Calculated properties

Calculations on ordered CaZr₀.₅Ti₀.₅O₃ (No. 25) with rigid-ion Morse (force field) (remark: doubtful: it relaxed to a cell whose proportions differ from the given one's by over 8%) yield a lowest optical phonon at the zone centre (negative if imaginary) of 24.25 cm⁻¹.
With PET-OMat-S (machine-learned potential), we obtain for SnHgLiSb₂ (No. 115) a lowest optical phonon at the zone centre (negative if imaginary) of 25.72 cm⁻¹.
With revPBE, we obtain for CdPbSe₂ (No. 166) a lowest optical phonon at the zone centre (negative if imaginary) of 47.37 cm⁻¹.
With MACE-MPA-0 (machine-learned potential), we obtain for HfTiZr2Se8 (I-42m) a lowest optical phonon at the zone centre (negative if imaginary) of 14.08 cm⁻¹.
Calculations on ordered TiSi₀.₅Ge₀.₅ (No. 12) (ε_biax = +1% in the (001) plane) with PBEsol yield a lowest optical phonon at the zone centre (negative if imaginary) of 34.07 cm⁻¹.
With PBE, we obtain for cubic lanthanum aluminate (No. 221) (ε_biax = +2% in the (001) plane) a lowest optical phonon at the zone centre (negative if imaginary) of 111.6 cm⁻¹.
With PBEsol, we obtain for PbSi5N8 (R-3m) (+3% biaxial strain in the (0001) plane) a lowest optical phonon at the zone centre (negative if imaginary) of 118.9 cm⁻¹.
With PBE, we obtain for cubic SrHfO3 (Pm-3m) (at 8 GPa) (remark: doubtful) a lowest optical phonon at the zone centre (negative if imaginary) of 44.99 cm⁻¹.
With PET-MAD-S 1.6 (machine-learned potential), we obtain for TiLu₂Ba (No. 187) a lowest optical phonon at the zone centre (negative if imaginary) of 12.43 cm⁻¹.
Calculations on TiSi₂O₆ (No. 21) (2 GPa) with rigid-ion Morse (force field) yield a lowest optical phonon at the zone centre (negative if imaginary) of -86.42 cm⁻¹.
With PBEsol, we obtain for a sheet of WTe2 (+3% biaxial strain in its plane) a lowest optical phonon at the zone centre (negative if imaginary) of 120.2 cm⁻¹.
Calculations on an ultrathin sheet of indium monosulfide (InS) (keeping the InSe lattice) with PBEsol yield a lowest optical phonon at the zone centre (negative if imaginary) of 42.12 cm⁻¹.
With PET-OMAD-S (machine-learned potential), we obtain for SnSi3 (P3m1) (on the lattice of GeSi3) a lowest optical phonon at the zone centre (negative if imaginary) of 16.16 cm⁻¹.
With PBE, we obtain for L12 Ir₃Zr a lowest optical phonon at the zone centre (negative if imaginary) of 135.3 cm⁻¹.
With PBEsol, we obtain for lithium tungstate (Li₂WO₄) (No. 227) (ε_biax = -1.2% in the (001) plane) a lowest optical phonon at the zone centre (negative if imaginary) of 96.31 cm⁻¹ and a mean electronic relative permittivity of 3.453.
With PET-OMat-S (machine-learned potential), we obtain for NbTiCN (No. 156) a lowest optical phonon at the zone centre (negative if imaginary) of 177.3 cm⁻¹.